At the LDA level, a free-standing 2D crystal of Mo2S3Se (space group C2/m, No. 12) (2-layer) shows a cleaving energy of 0.37 J m-2.